formula  space group  system  method  result
Hg2NiTeO6  R-3  -  r²SCAN+U+rVV10  shear modulus μ 66 GPa; elastic modulus 175 GPa
CsTl$_{3}$Se$_{2}$  No. 12  -  HSE06  calculated E$_{g}$^dir 1.70 eV; calculated E$_{g}$ (with SOC) 1.09 eV
Mg3MnTe4  Pmn21  -  r²SCAN+rVV10  maximum local moment m$_{max}$ 4.41 Bohr magnetons; spontaneous magnetization 0.00 T; lowest energy among non-FM spin configurations, referenced to FM -1 meV per magnetic atom
NaCu$_{7}$Ga$_{8}$O$_{16}$  No. 1  (0 1 1) surface plane  r²SCAN  surface energy 0.97 J m-2